Computed values

Q: What does r²SCAN+D4 give for orthorhombic AlOCl (space group Pca21, orthorhombic) (remark: without LO-TO splitting)?
A: The ω_max(Γ) is 781 cm^-1.

Task: estimate the r²SCAN+rVV10 result for cubic Cs3ScI6 (cesium scandium iodide) (space group Fm-3m, cubic).
Answer: ω_max(Γ) without LO-TO splitting 216 cm^-1

Q: What does r²SCAN+rVV10 give for monoclinic SnBrF (space group P21, monoclinic)?
A: The density ρ is 5.20 g/cm^3, the energy above the convex hull of competing phases is 8 meV atom⁻¹ and the atomization energy per atom is 3.59 eV/atom.

Task: estimate the r²SCAN result for tetragonal Li2OsP2 (lithium osmium phosphide) (space group P4/mbm, tetragonal).
Answer: ω_max(Γ) without LO-TO splitting 505 cm^-1, min. optical phonon freq. 100 cm^-1 and RMS phonon frequency 314 cm^-1

Q: What does r²SCAN+rVV10 give for BiSbO3 (space group Cc)?
A: The net magnetic moment μ is 0.00 μB per atom.

Task: estimate the r²SCAN result for tetragonal Sc2O (scandium oxide) (space group I41/amd, tetragonal).
Answer: calculated energy band gap 0.00 eV

Q: What does r²SCAN, for the best-conducting or the mean polarisation give for tetragonal ThCo2Si2 (thorium cobalt silicide) (space group I4/mmm, tetragonal) (remark: above a zero of ε1 at 1.59 eV that is too damped to count)?
A: The lowest plasmon resonance energy (max-conductivity or avg. polarization) is 16.64 eV.

Task: estimate the isotropic Eliashberg theory in PBEsol result for cubic Nb-Pd-Cu compound NbPdCu4 (space group F-43m, cubic).
Answer: isotropic Eliashberg Tc 2.1 K

Q: What does HSE give for tetragonal Cs3H(SH)2 (space group P4/n, tetragonal)?
A: The calculated Eg^dir is 3.96 eV.

Q: What does r²SCAN give for the (110) surface of ZrCu2Cd (space group Fm-3m)?
A: The vacuum work function is 4.08 eV.

Q: What does r²SCAN give for cubic Li-Zr-Pb compound LiZr2Pb (space group F-43m, cubic)?
A: The site magnetic moment (max.) is 1.31 Bohr magnetons, the spontaneous magnetization is 0.46 T, the absolute spin polarisation at the Fermi level is 28 % and the magnetic energy difference ΔE = E_other − EFM (lowest-energy other order) is 62.9 meV per magnetic atom.

Task: estimate the r²SCAN, averaged at 300 K result for GeMoAsTe2 (space group P-3m1).
Answer: direction-averaged hole mass 2.02 m_e

Task: estimate the PBEsol, harmonic result for tetragonal RaSn2P2 (radium tin phosphide) (space group P42mc, tetragonal) (element: Ra).
Answer: single-axis r.m.s. vibration amplitude of radium at 298 K calculated with the PBEsol functional 0.151 Å

Task: estimate the a fit to the RPA's screening (on r²SCAN's bands) result for Sn3TeSe5 (space group P31m).
Answer: range-separation parameter μ 1.20 Å⁻¹

Task: estimate the PBEsol, for the best-conducting or the mean polarisation result for hexagonal CaMg3B4 (calcium magnesium boride) (space group P-6m2, hexagonal) (wavelength: 633, thickness: 10).
Answer: lowest plasmon resonance energy (max-conductivity or avg. polarization) 3.82 eV

Q: What does HSE give for TlPbF3 (space group R3c)?
A: The calculated Eg^dir is 5.02 eV, the density ρ is 7.41 g/cm^3 and the energy above the convex hull of competing phases is 16 meV atom⁻¹.